First-principles data

Compound  Symmetry  Theory  Remark  ΔH_f [eV/atom]
potassium cobalt manganese arsenide KCoMnAs2  I-4m2, No. 119  PW91  doubtful: it includes the strain energy of another functional's geometry  -0.35
ordered MgSe0.25Te0.75  P3m1, No. 156  r2SCAN+rVV10  doubtful: it includes the strain energy of another functional's geometry  -1.11